Simulation summary

Task: estimate the optB88-vdW on rev-vdW-DF2 geometries result for an ordered monolayer of the silanetriol C12H12O3Si (O-H* + R-Si(OH)3 → O-Si(OH)2R* + H2O, R = biphenyl-4-yl) on hexagonal 4H-SiC(0001) with one OH per top-layer Si (2-molecule cell, 3.49 molecules/nm²) (remark: this kind of calculation missed its lab check; on the hexagonally stacked one of this polytype's two terraces; such changes were mostly too negative; the silanes aren't cross-linked; the uncoated slab has two close forms, which differ in work function).
Answer: work function shift relative to the uncoated surface, from the vacuum potential step in the absence of band bending -0.67 eV

Task: estimate the PBEsol on r2SCAN+rVV10 geometries result for an m-ZrO₂ (1̄11) slab in vacuum (P21/c, 6 cation layers) (2 H₂O per face per 44 Å² cell, with 1 Sr substituting Zr and 1 O vacancy in the same cell, dopants in the first cation layer) (remark: the same calculation in r2SCAN+rVV10 missed its lab check; includes a lasting rearrangement of the host).
Answer: segregation energy from the film center, negative if favorable -1.902 eV per Sr

Q: What does rev-vdW-DF2 give for the band of the antisymmetric Si-C stretch of CH3 bonded to Si (mixed with the rock of CH3 bonded to Si; skeletal bend at Si bonded to two C, Cl and N; one mode per cell) at the reacting site after the step N-H* + SiMe3Cl → N-SiMe2Cl* + CH4 on β-Si3N4(0001) with 6.0 NH2 and 6.0 NH per nm² (1.5 nm² cell) (remark: not checked against measurements; the product may have lower forms)?
A: The IR band intensity per simulation cell (electric field along the surface normal) is 1.6 km/mol.

Task: estimate the r2SCAN+rVV10 on r2SCAN geometries result for interstitially incorporated Ga in amorphous La₂Si₂O₇ (E_F = E_g/2 above the VBM) (remark: not checked against measurements; a learned potential made the glass).
Answer: energetically favoured charge state 3 e

Task: estimate the LAK on r2SCAN geometries result for cadmium-doped InAlP₂ (P-4m2) containing 6.8×10²⁰ cm⁻³ of substitutional Cd_Al (6.25% of that sublattice) (ordered alloy, neutral dopants in a periodic supercell, undoped r2SCAN lattice parameters, without SOC) (remark: not checked against measurements).
Answer: E_V − E_F 0.148 eV and depth of E_F below the CB edge 2.451 eV

Task: estimate the r2SCAN on r2SCAN+rVV10 geometries result for a C atom (bonded to 3 H and N; C-N 1.45 Å; one of 4 alike) of intact adsorbed Sn(NMe2)4 on clean (001) face of TiSi₂ in the C54 structure (surface coverage 0.64 nm⁻²) (remark: the thin slab distorts; the surface is metastable, as it has a lower form; partly dissociated, with a bond stretched by over 18%; at best metastable, as a reacted form is lower).
Answer: C Bader charge (ground state) 0.45 e and peak-to-peak variation of the initial-state carbon 1s shift among like atoms 0.06 eV

Task: estimate the r2SCAN meta-GGA result for tantalum in place of an zirconium atom in amorphous Zr₄₁Si₁₁N₄₈ (sample mean, one value per site) (remark: not checked against measurements; a learned potential made the glass).
Answer: E_sub with μ_Ta and μ_Zr set to the bulk elements 1.11 eV

Task: estimate the PW6B95-D3(BJ)//ωB97X-D3(BJ) result for the protolytic ligand substitution of PtCl₂(CO)₂(g) with CH₃C(O)OH(g) that produces Pt(CH₃C(O)O)Cl(CO)₂(g) and releases HCl(g) (remark: the same calculation in ωB97M-V missed its lab check on activation energies; a run didn't converge).
Answer: H(TS) − ΣH(isolated starting reactants) at 298 K for step 2 of 2 on the singlet path 23.7 kJ mol⁻¹

Q: What does rev-vdW-DF2 give for MoCp(CO)2(NO) adsorbed on Mo(110) precovered with 4.6 NH per nm² (cell cross-section 1.75 nm^2) (remark: an adsorbed state may be short-lived)?
A: The r_max(C–O), adsorbate-internal bonds is 1.38 Å, the internal Mo-N bond length of the adsorbate is 2.16 Å and the internal N-O bond length of the adsorbate is 1.40 Å.

Q: What does TASK on r2SCAN geometries give for bulk Ge (Fd-3m) containing Be_Ge defects at a site fraction of 0.781% (3.4×10²⁰ cm⁻³) (periodic arrangement of neutral dopant atoms, undoped bulk r2SCAN cell dimensions, without spin-orbit coupling, E_CBM evaluated at L) (remark: not checked against measurements)?
A: The distance of the Fermi level below the top of the valence band when as many holes are added to the undoped host's rigid bands is 0.361 eV and the density of states at the Fermi energy for a rigid-band model of the pristine host with equal hole density is 3.1e+21 per eV per cm³.

Task: estimate the r2SCAN+rVV10 result for an adsorbed Ti atom on suspended monolayer WS₂ (2H phase) under 2% biaxial compression.
Answer: favored charge state with the Fermi energy at the gap centre 1 e

Task: estimate the r2SCAN+rVV10 result for a single Ir adatom at a densely packed step edge of Al(100) (remark: this method missed its lab check on metal adatoms; the adatom is metastable, as it's lower once it enters or rearranges the surface).
Answer: step-foot adsorption energy, E_ads = E(slab+atom) − E(slab) − E(atom) -8.276 eV

Task: estimate the binary-encounter-Bethe (BEB) theory on G0W0 levels//ωB97X-D3(BJ) result for gaseous SnCl4(py) (name: tetrachloro(pyridine)tin) (remark: not checked against measurements).
Answer: electron-impact ionisation rate coefficient for Maxwellian electrons at kT = 2 eV 6.2e-16 m³/s, electron-impact ionisation rate coefficient for Maxwellian electrons at kT = 3 eV 5.8e-15 m³/s, electron-impact ionisation rate coefficient for Maxwellian electrons at kT = 5 eV 4e-14 m³/s and electron-impact ionisation rate coefficient for Maxwellian electrons at kT = 10 eV 2.1e-13 m³/s

Q: What does TASK on r2SCAN+rVV10 geometries give for silicon-doped 2H-MoSe₂ (P63/mmc) at a doping level of 6.7×10²⁰ atoms/cm³ (2.08% Se-site substitution) (bulk layered host at its undoped r2SCAN+rVV10 lattice constants, regularly spaced neutral dopants, without spin-orbit effects) (remark: not checked against measurements)?
A: The computed average in-gap impurity band energy relative to the VBM is 0.89 eV, the computed bottom of the impurity band in the band gap, measured from the valence band maximum is 0.83 eV, the computed E_max(in-gap impurity band) − E_v is 1.02 eV, the occupied fraction of the impurity-derived gap states is 0.0 %, the projection of the in-gap impurity band onto the Si atom is 23 % and the contribution from the neighbours of Si to the impurity band in the band gap is 28 %.

Task: estimate the DFT (PBEsol) result for the band of the bend of OH bonded to Si (mixed with the Si-O stretch of OH bonded to Si; the lower in wavenumber of 2 such; 3 modes per cell) at the reacting site after the step O-H* + Hf(OiPr)4 → O-Hf(OiPr)3* + iPrOH on α-cristobalite SiO2(101) with 4.9 single silanols per nm² (1.6 nm² cell) (remark: not checked against measurements; another conformer than in r2SCAN+rVV10; the product may have lower forms; rough, from few k-points).
Answer: I_IR per cell (in-plane, x + y) 170 km/mol

Task: estimate the HSE06 hybrid DFT result for a defect pair of Ge at the Al position and a N vacancy in AlN (spin-1/2 center with charge -1, near-Cs symmetry) (remark: this charge is never the stable one).
Answer: spin population summed over all Al atoms 0.60 electrons, spin population summed over all Ge atoms 0.10 electrons and spin population summed over all N atoms 0.30 electrons

Task: estimate the r2SCAN-D4/SMD//B3LYP-D4 with no outer waters result for the aqueous conversion of [Mn(HNO3)(OH)(H2O)4]²⁺ (octahedral, quintet, ligand bound by 1 O, protonated at O) to [Mn(NO3)(H2O)5]²⁺ (octahedral, quintet, ligand bound by 1 O) (balanced by liquid water; ligand, in any protonation state: nitrate) (remark: not checked against measurements).
Answer: standard Gibbs energy change (ΔG°, 25 °C) -10.1 kJ mol⁻¹

Q: What does r2SCAN molecular dynamics give for the recoil ejection of NH3 from the surface of H/TiN(100) at a coverage of 16.8 atoms/nm² on the initially bare surface (NH₃ recoiling as a unit along the outward normal, bound to the surface by 1 N–Ti bond, its N initially 0.49 Å below the uppermost atom, 0.71 nm² supercell at 0 K) (remark: not checked against measurements; may be off, as the trajectory didn't conserve energy well; the threshold for a recoil of one of its atoms alone could be quite different)?
A: The threshold recoil energy is 1.55 eV and the recoil-threshold to frozen-atom-removal energy ratio is 1.02.

Q: What does r2SCAN on HSE06 geometries give for an interstitial Mn atom in zinc-blende SiGe (an ordered alloy, charge 0, spin 3/2, about C3v symmetry, nucleus: Ge with 4 Si at 2.40 to 2.48 Å and 1 Mn at 2.77 Å, 2.77 Å from the atom with the most spin, mean of 3 alike) (remark: the ground state is unsure)?
A: The Voronoi spin population of the atom is -0.001 electrons.

Q: What does RPBE//rev-vdW-DF2 give for the decomposition CH₃OH* → CH₃* + OH* at 1.3 (Cp) nm⁻² precoverage on Ru(0001) (cell cross-section 1.59 nm^2) (remark: a structure isn't fully relaxed; a lower path, on which other bonds change too, may exist; the clean surface's cell may differ in width)?
A: The E_TS(covered) − E_TS(clean), both relative to the gas phase is -0.18 eV.

Task: estimate the RPBE on r2SCAN geometries result for interstitially incorporated Pd in amorphous TiSi (largest-void insertion with ionic relaxation, mean of the per-site values) (remark: not checked against measurements; a learned potential made the glass).
Answer: solution energy relative to bulk Pd -0.67 eV

Task: estimate the HISS result for N on O's site next to a vacancy of O in monoclinic HfO2 (P21/c) (on the O site with 4 Hf neighbours at a mean 2.20 Å and the O site with 3 Hf neighbours at a mean 2.08 Å, net spin 0 μB at charge +1 and 1 μB at charge 0) (remark: the host also self-traps holes; such barriers missed their lab check, and real ones can be far lower).
Answer: Marcus barrier height for hole trapping at the defect with charge 0 2.33 eV

Q: What does r2SCAN+rVV10 + harmonic transition-state theory on rescaled rev-vdW-DF2 geometries and vibrations give for inward diffusion of N at the Cu(110) surface (1.8 N atoms/nm², from its most stable site on the surface to that up to 2.15 Å deep) (remark: the same calculation in rev-vdW-DF2 missed its lab check)?
A: The rate constant at 200 °C expressed as log₁₀(k/s⁻¹) is 4.8, the rate constant at 300 °C expressed as log₁₀(k/s⁻¹) is 6.2 and the rate constant at 400 °C expressed as log₁₀(k/s⁻¹) is 7.2.

Task: estimate the r2SCAN ΔSCF result for the O atom (of those within 4 Å) whose 1s level changes most at interstitial H (charge -1) in amorphous In-Ga-O with In:Ga = 1:1 (remark: not checked against measurements; a learned potential made the glass; some sites include a lasting rearrangement of the glass; most sites probably have a lower form).
Answer: 1σ spread of the O 1s core-level binding-energy shift over 32 sites 0.38 eV